Calculated properties

HSE06 gives LuSe2Br2 (space group P-1) a calculated E_gap of 1.9 eV.
r2SCAN+U gives MgFe4P4O16 (space group P-1, #2) a calculated E_gap of 1.8 eV.
r2SCAN predicts that Mg2Se3O8 (space group C2/c) has a calculated E_gap of 4.5 eV.
HSE06 predicts that NbUBa2O6 (space group C2/m, #12) has a calculated E_gap of 0.4 eV.
r2SCAN predicts that YRu4Si2 (space group P42/mnm) has a calculated E_gap of 0.0 eV.
r2SCAN predicts that Al4V2Y (space group I4/mmm, #139) has a calculated E_gap of 0.0 eV.
HSE06 gives PuK5O6 (space group C2/m, #12) a calculated E_gap of 3.5 eV.
HSE06 predicts that SnHg2Br2 (space group R-3m, #166) has a calculated E_gap of 1.4 eV.
r2SCAN predicts that SnPd7Se2 (space group I4/mmm, #139) has a calculated E_gap of 0.0 eV.
r2SCAN predicts that SrZnCr2O8 (space group R-3) has a calculated E_gap of 2.9 eV.
HSE06 predicts that Pd2LiK3O6 (space group C2/m, #12) has a calculated E_gap of 3.0 eV.
HSE06 predicts that TbLa2Tl3S6 (space group C2/m, #12) (remark: 4f levels left out) has a calculated E_gap of 2.4 eV.